DFT results

## Co3NiCu3 (I4mm)
EAM (force field) results
lowest ω_opt(Γ) (< 0 if imaginary): 79.20 cm^-1

## Y3Co2Sn3 (C2/m)
MACE-MPA-0 (machine-learned potential) results
lowest ω_opt(Γ) (< 0 if imaginary): 57.29 cm^-1

## Y2Pt2Bi (P4/mbm)
PET-OMAD-S (machine-learned potential) results
lowest ω_opt(Γ) (< 0 if imaginary): 57.24 cm^-1

## CuAl11 (C2/m)
SevenNet-l3i5 (machine-learned potential) results
lowest ω_opt(Γ) (< 0 if imaginary): 27.98 cm^-1

## CdHgSSe (P3m1)
PET-OMat-S (machine-learned potential) results
lowest ω_opt(Γ) (< 0 if imaginary): 31.68 cm^-1

## Zr5NO2 (C2/c)
DFT (PBEsol) results
lowest ω_opt(Γ) (< 0 if imaginary): 116.0 cm^-1

## ScZr5Ru4 (P4/mmm)
DFT (PBEsol) results
lowest ω_opt(Γ) (< 0 if imaginary): 46.69 cm^-1

## YB2C (Pbam)
DFT (PBEsol) results
lowest ω_opt(Γ) (< 0 if imaginary): 160.6 cm^-1